Computed values

Task: estimate the r²SCAN result for NbRh5Zn4 [#123].
Answer: reflectance at 450 nm 50 %, reflectance at 550 nm 53 %, reflectance at 633 nm 52 % and reflectance at 650 nm 53 %

Task: estimate the r²SCAN result for MnSnS2 [#166].
Answer: Mn 3d PDOS at EF (states/eV/Mn atom) 0.48, Sn 5s PDOS at EF (states/eV/Sn atom) 0.092, Sn 5p PDOS at EF (states/eV/Sn atom) 0.36 and S 3p PDOS at EF (states/eV/S atom) 0.39